1. CuPd$_{2}$V, thin (110)-oriented layer, approximately 8 Å thick: PBEsol a-axis length 3.839 Å, lattice parameter b 7.233 Å, average nearest-neighbor distance 2.529 Å, height difference Δz between the highest and lowest atoms 5.840 Å
2. ordered Sn$_{0.25}$Ge$_{0.75}$S$_{0.25}$Te$_{0.75}$ (Pm): r²SCAN modulus of rigidity (Hill average) 19.99 GPa, Hill Young's modulus E$_{H}$ 49.56 GPa, Poisson's ratio (Hill) 0.240, speed of sound (longitudinal, polycrystalline) 3.234 km s⁻¹, isotropic aggregate V$_{S}$ 1.892 km s⁻¹, Debye temperature Θ$_{D}$ from the average sound velocity 205.8 K
3. Hf$_{2}$TeSH$_{2}$Br$_{2}$ (Pm): HSE06+D3 computed band gap E$_{g}$ 2.25 eV
4. BiPt$_{2}$SbAs$_{2}$ (P2$_{1}$): r²SCAN reflectance R at λ = 589 nm 55.98 %, k at 589 nm 3.078, refractive index at 193 nm 1.437, k at 193 nm 2.317
5. La2Y2Lu2O9 (P-3m1), Hf substituting for Y, 1 in 6: r²SCAN substitution energy E$_{sub}$ 1.68 eV
6. Mo2IrCo (P4/mmm), Mn substituting for Co, 1 in 8: HSEsol DOS within ~0.4 eV of E$_{F}$ 0.504 states/eV per atom
7. In2GaBSb4 (Pmm2), neutral Ga-on-In antisite, 32-atom cell: r²SCAN DOS within ~0.4 eV of E$_{F}$ 0.057 states/eV per atom
8. Al$_{10}$PtNiTi$_{2}$ (I4/mmm): LDA (remark: doubtful: it includes the strain energy of another functional's geometry) enthalpy of formation -0.49 eV atom⁻¹
9. Au$_{2}$RhSc (I4/mmm), zirconium at the scandium position (Zr$_\text{Sc}$), 1/9 substitution: r²SCAN DOS within ~0.4 eV of E$_{F}$ 0.381 states/eV per atom
10. Pd$_{6}$FeMg (P4/mmm), indium at the magnesium position (In$_\text{Mg}$), 1/4 substitution: r²SCAN DOS within ~0.4 eV of E$_{F}$ 0.718 states/eV per atom, spin polarisation of the electronic states near the Fermi level -20.53 %, total magnetization of the cell 18.71 μ_B, largest local magnetic moment (spin contribution) 3.561 μ_B
11. NiPt$_{2}$W(100) (I4/mmm), film 3.8 angstroms in thickness: MACE-MPA-0 (machine-learned potential) surface energy 2.13 J m⁻²
12. SrHSBr(11$\bar{2}$0) (P6$_{3}$mc), film 4.7 angstroms in thickness: HSE06 (remark: doubtful: it includes the strain energy of another functional's geometry) surface energy 0.25 J m⁻²
13. Nb$_{2}$PdS$_{6}$ (C2/m): r2SCAN+rVV10 DOS within ~0.4 eV of E$_{F}$ 0.132 states/eV per atom
14. NbRhCo2 (P4/mmm), neutral Nb-on-Rh antisite, 32-atom cell, from the pure elements: PET-MAD-S 1.6 (machine-learned potential) ΔE$_{f}$ 1.33 eV
15. Ni$_{2}$ZrSi$_{2}$ (Fmmm): HISS DOS within ~0.4 eV of E$_{F}$ 0.340 states/eV per atom
16. Ga$_{7}$N$_{2}$P$_{3}$As$_{2}$ (P1), oxygen at the nitrogen position (O$_\text{N}$) (site 2 of 2), 1/4 substitution: r²SCAN (remark: doubtful: the cells may differ in a second way, such as a distortion that only some of them made, so their differences needn't come from the stated change) average of the 4 shortest interatomic distances from the doping site 2.207 Å
17. Sc5Si3 (P63/mcm): optB88-vdW DOS within ~0.4 eV of E$_{F}$ 0.684 states/eV per atom
18. yavapaiite-type ZrBaP$_{2}$O$_{8}$, neutral native oxygen interstitial (O$_\text{i}$), pure-element reservoirs, 36-atom supercell: SevenNet-l3i5 (machine-learned potential) ΔE$_{f}$ 1.75 eV
19. Ag$_{2}$Hf$_{3}$ (I4/mmm): r²SCAN volume 19.9 Å^3/atom
20. Co$_{3}$ZrHf$_{2}$(110) (P4/mmm), film 6.6 angstroms in thickness: PBEsol DOS within ~0.2 eV of E$_{F}$ 0.700 states/eV per atom, largest local magnetic moment (spin contribution) 0.000 μ_B
21. A15 W$_{3}$Si, neutral silicon vacancy defect (Vac$_\text{Si}$), 32-atom supercell, Si-rich conditions: r²SCAN ΔE$_{f}$ 2.90 eV
22. InAg$_{5}$ (P$\bar{6}$2m), lead at the indium position (Pb$_\text{In}$), 1/6 substitution: BLYP (remark: doubtful: it includes the strain energy of another functional's geometry) substitution energy E$_{sub}$ 0.46 eV
23. AlGaSc (Pnma): PET-MAD-S 1.6 (machine-learned potential) modulus of rigidity (Hill average) 53.43 GPa, Hill Young's modulus E$_{H}$ 131.8 GPa, Poisson's ratio (Hill) 0.234, speed of sound (longitudinal, polycrystalline) 5.923 km s⁻¹, isotropic aggregate V$_{S}$ 3.491 km s⁻¹, Debye temperature Θ$_{D}$ from the average sound velocity 440.4 K
24. Co$_{3}$B$_{2}$O$_{6}$ (Pnnm), iron at the cobalt position (Fe$_\text{Co}$) (site 1 of 2), 1/12 substitution: r2SCAN+rVV10 (remark: not the ground state) substitution energy E$_{sub}$ -0.23 eV